First-principles data

breaking of the Si-N bond of the SiN_x model cluster Si(NH₂)F₂-NHSiH₃ by the H₃PO₄/H₃O⁺ pair in water, with 3 extra water molecules treated explicitly, 1 mol L⁻¹ preassembled etchant, via an associative pathway
functional: LC-ωPBE-D3(BJ)/SMD//B3LYP-D4
remark: this method missed its lab check
Gibbs energy of the fourth intermediate relative to the separated reactants (adduct, 25 °C): -83.4 kJ/mol
Gibbs energy of the fifth transition state relative to the separated reactants (Si-N breaks, 25 °C): -25.6 kJ/mol
Gibbs energy of the product complex relative to the separated reactants (25 °C): -91.2 kJ/mol

the aqueous cleavage of the Ge-N bond of GeF3-NHGe(OH)3 (a cluster model of the oxidised surface of a nitride of Ge) by H3PO4, 3 further explicit waters, etchant at 1 mol/L, associative path
functional: LC-ωPBE-D3(BJ)/SMD//B3LYP-D4
remark: this method missed its lab check
Gibbs energy of the fourth intermediate relative to the separated reactants (adduct, 25 °C): -73.0 kJ/mol
Gibbs energy of the fifth transition state relative to the separated reactants (Ge-N breaks, 25 °C): -8.2 kJ/mol
Gibbs energy of the product complex relative to the separated reactants (25 °C): -48.9 kJ/mol